According to r²SCAN, Al3BaCa2Ga2 (space group #194) has a shear modulus of 35.6 GPa, a modulus of elasticity of 85.9 GPa, a Poisson ratio (ν) of 0.21, a crystallographic density D_x of 3.75 g/cm^3, an inverse volume compressibility of 48.8 GPa and a universal anisotropic index of 0.01.
According to r²SCAN, Cu2Ti (space group #191) has a shear modulus of 64.6 GPa, a modulus of elasticity of 169 GPa, a Poisson ratio (ν) of 0.31, a crystallographic density D_x of 7.46 g/cm^3, an inverse volume compressibility of 150 GPa and a universal anisotropic index of 0.70.
According to r²SCAN, PdY2Zn (space group #225) has a shear modulus of 32.3 GPa, a modulus of elasticity of 85.5 GPa, a Poisson ratio (ν) of 0.32, a crystallographic density D_x of 6.60 g/cm^3, an inverse volume compressibility of 80.5 GPa and a universal anisotropic index of 0.00.
At the r²SCAN level, Ag3Ca4Ga (space group #123) shows a shear modulus of 20.2 GPa, a modulus of elasticity of 52.0 GPa, a Poisson ratio (ν) of 0.29, a crystallographic density D_x of 4.63 g/cm^3, an inverse volume compressibility of 40.9 GPa and a universal anisotropic index of 0.37.
According to r²SCAN, Y3InC3 (space group Pmma) has a shear modulus of 51.7 GPa, a modulus of elasticity of 129 GPa, a Poisson ratio (ν) of 0.24, a crystallographic density D_x of 5.29 g/cm^3, an inverse volume compressibility of 83.1 GPa and a universal anisotropic index of 0.09.
At the r²SCAN level, RbCuPdSe5 (space group P21/m) shows a shear modulus of 13.8 GPa, a modulus of elasticity of 35.2 GPa, a Poisson ratio (ν) of 0.28, a crystallographic density D_x of 5.21 g/cm^3, an inverse volume compressibility of 24.5 GPa and a universal anisotropic index of 1.6.
According to r²SCAN, CaGeNi2P (space group #107) has a shear modulus of 60.6 GPa, a modulus of elasticity of 153 GPa, a Poisson ratio (ν) of 0.26, a crystallographic density D_x of 5.70 g/cm^3, an inverse volume compressibility of 108 GPa and a universal anisotropic index of 0.38.
At the r²SCAN level, Ag2AlAu3 (space group #65) shows a shear modulus of 20.1 GPa, a modulus of elasticity of 57.1 GPa, a Poisson ratio (ν) of 0.42, a crystallographic density D_x of 13.6 g/cm^3, an inverse volume compressibility of 124 GPa and a universal anisotropic index of 8.3.
At the r²SCAN level, ordered Hf0.5Zr0.5RhBi (space group #6) shows a shear modulus of 56.9 GPa, a modulus of elasticity of 150 GPa, a Poisson ratio (ν) of 0.32, a crystallographic density D_x of 11.4 g/cm^3, an inverse volume compressibility of 136 GPa and a universal anisotropic index of 0.00.
According to r2SCAN+rVV10, LaSe3Sr2 (space group #164) has a shear modulus of 33.6 GPa, a modulus of elasticity of 83.9 GPa, a Poisson ratio (ν) of 0.25, a crystallographic density D_x of 5.19 g/cm^3, an inverse volume compressibility of 55.4 GPa and a universal anisotropic index of 1.3.
According to r²SCAN, InLa2PtZn (space group #11) has a shear modulus of 26.2 GPa, a modulus of elasticity of 68.4 GPa, a Poisson ratio (ν) of 0.31, a crystallographic density D_x of 8.33 g/cm^3, an inverse volume compressibility of 57.4 GPa and a universal anisotropic index of 0.40.
At the r²SCAN level, CdCu2O4 (space group #88) shows a shear modulus of 56.4 GPa, a modulus of elasticity of 150 GPa, a Poisson ratio (ν) of 0.33, a crystallographic density D_x of 6.75 g/cm^3, an inverse volume compressibility of 144 GPa and a universal anisotropic index of 0.90.
According to r²SCAN, Y4GaPS2 (space group P2/m) has a shear modulus of 51.6 GPa, a modulus of elasticity of 127 GPa, a Poisson ratio (ν) of 0.23, a crystallographic density D_x of 4.73 g/cm^3, an inverse volume compressibility of 79.9 GPa and a universal anisotropic index of 0.69.
According to r²SCAN, PtZnZr (space group #63) has a shear modulus of 51.7 GPa, a modulus of elasticity of 140 GPa, a Poisson ratio (ν) of 0.36, a crystallographic density D_x of 11.2 g/cm^3, an inverse volume compressibility of 162 GPa and a universal anisotropic index of 0.82.
At the r2SCAN+rVV10 level, Ba7AgGa5Se15 (space group P31c) shows a shear modulus of 15.1 GPa, a modulus of elasticity of 39.5 GPa, a Poisson ratio (ν) of 0.31, a crystallographic density D_x of 5.32 g/cm^3, an inverse volume compressibility of 34.2 GPa and a universal anisotropic index of 0.46.
According to r²SCAN, Ba3Ir2Zn7 (space group I4/mmm) has a shear modulus of 17.5 GPa, a modulus of elasticity of 46.9 GPa, a Poisson ratio (ν) of 0.34, a crystallographic density D_x of 6.59 g/cm^3, an inverse volume compressibility of 47.0 GPa and a universal anisotropic index of 7.9.
At the r2SCAN+rVV10 level, CdI3Tl (space group #62) shows a shear modulus of 9.7 GPa, a modulus of elasticity of 25.5 GPa, a Poisson ratio (ν) of 0.31, a crystallographic density D_x of 6.44 g/cm^3, an inverse volume compressibility of 22.3 GPa and a universal anisotropic index of 0.68.
At the r²SCAN level, Cr3S8Ta (space group #166) shows a shear modulus of 25.7 GPa, a modulus of elasticity of 66.1 GPa, a Poisson ratio (ν) of 0.29, a crystallographic density D_x of 4.34 g/cm^3, an inverse volume compressibility of 51.2 GPa and a universal anisotropic index of 0.18.
According to r²SCAN, Ta6Co16Ge7 (space group Fm-3m) has a shear modulus of 117 GPa, a modulus of elasticity of 299 GPa, a Poisson ratio (ν) of 0.27, a crystallographic density D_x of 11.6 g/cm^3, an inverse volume compressibility of 221 GPa and a universal anisotropic index of 0.00.
At the r2SCAN+U level, HKO7Se2V (space group #11) shows a shear modulus of 22.5 GPa, a modulus of elasticity of 56.2 GPa, a Poisson ratio (ν) of 0.25, a crystallographic density D_x of 3.60 g/cm^3, an inverse volume compressibility of 27.8 GPa and a universal anisotropic index of 3.6.
At the r²SCAN level, AuBa2Zn (space group #38) shows a shear modulus of 6.8 GPa, a modulus of elasticity of 18.7 GPa, a Poisson ratio (ν) of 0.37, a crystallographic density D_x of 6.45 g/cm^3, an inverse volume compressibility of 22.3 GPa and a universal anisotropic index of 0.95.
At the r2SCAN+U level, calcite-type BCrO3 shows a shear modulus of 125 GPa, a modulus of elasticity of 314 GPa, a Poisson ratio (ν) of 0.26, a crystallographic density D_x of 4.24 g/cm^3, an inverse volume compressibility of 207 GPa and a universal anisotropic index of 0.62.
According to r²SCAN, CuYZn11 (space group #12) has a shear modulus of 56.8 GPa, a modulus of elasticity of 143 GPa, a Poisson ratio (ν) of 0.26, a crystallographic density D_x of 7.49 g/cm^3, an inverse volume compressibility of 98.0 GPa and a universal anisotropic index of 0.32.
According to r²SCAN, Ga2Mg3Pd2 (space group #166) has a shear modulus of 42.4 GPa, a modulus of elasticity of 110 GPa, a Poisson ratio (ν) of 0.29, a crystallographic density D_x of 5.92 g/cm^3, an inverse volume compressibility of 84.0 GPa and a universal anisotropic index of 0.50.